With r2SCAN, we obtain for an O atom (bonded to 1 Ga and 2 Zn at 1.85 to 1.93 Å) in amorphous Ga-Zn mixed oxide with a molar Ga-to-Zn ratio of 1:5 (defect-free, melt-quenched sample 2) (remark: such values missed their lab check; a learned potential made the glass) a C_Q (e²qQ/h) of ¹⁷O of 3.53 MHz and an EFG tensor asymmetry of 0.02.

With LAK on r2SCAN geometries, we obtain for an O atom (bonded to 3 In and 1 Zn; 3.31 Å from the defect) at interstitial H (charge +1; as a hydroxyl; nearest metals Ga at 2.3 Å, Ga at 2.4 Å, In at 2.6 Å, Ga at 3.0 Å and Ga at 3.0 Å) in InGaZnO₄ quenched into the amorphous state at 3 K ps⁻¹ (remark: such values missed their lab check; a learned potential made the glass; the sign means little, as η is near 1) a C_Q (e²qQ/h) of ¹⁷O of -2.31 MHz.